Computed values

Q: What does PBEsol give for Ba₃SiO₅ [P4̄3m]?
A: The bulk modulus B is 82 GPa.

Q: What does PBEsol give for Ti₂AlSi [P4/mmm]?
A: The bulk modulus B is 138 GPa.

Task: estimate the HSE06 result for Ta₂WB₆ [R3̄m].
Answer: bulk modulus B 317 GPa

Task: estimate the optPBE-vdW result for CsMg₄PAs₂ [P4/mmm].
Answer: bulk modulus B 30 GPa

Task: estimate the MACE-MPA-0 (machine-learned potential) result for YAg₂GaSi [Cmcm].
Answer: bulk modulus B 81 GPa

Task: estimate the HSE06 result for AuGeSb [P213].
Answer: bulk modulus B 89 GPa

Task: estimate the PET-OMat-S (machine-learned potential) result for NaTlInNbTe4 [I222].
Answer: bulk modulus B 16 GPa

Task: estimate the PBEsol result for In4AlAs2P3 [Imm2].
Answer: bulk modulus B 66 GPa